Computed values

AlNbO$_{4}$ (C2/c), (010) slab, 5.0 Å thick layer by r2SCAN+rVV10 → ionization energy 7.09 eV
ZrS2I2, Cl substituting for I in a sheet, 1 in 12 by HSE06 hybrid DFT → ionization energy 6.74 eV
YAlCO (R-3m), (11-20) slab, 5.2 Å thick layer by DFT (PBEsol) → ionization energy 3.38 eV
Ag$_{2}$Cr$_{2}$TiSe$_{6}$ (P-31m), (10-10) slab, 10.8 Å thick layer by HSE06 hybrid DFT → ionization energy 5.57 eV
MgZnSSe (P63mc), (10-10) surface, 10.4 Å film by HLE16 → ionization energy 6.98 eV
CaBi$_{2}$O$_{4}$ (R-3m), 2D slab, 1L nanosheet by HSE06 hybrid DFT → ionization energy 5.00 eV
In$_{2}$PbF$_{4}$, V$_{Pb}^{0}$ in a sheet, 28-site supercell by r2SCAN meta-GGA (remark: doubtful) → ionization energy 5.21 eV
K$_{2}$HgCl$_{4}$ (C2/m), (010) slab, 4.2 Å thick layer by TASK → ionization energy 7.42 eV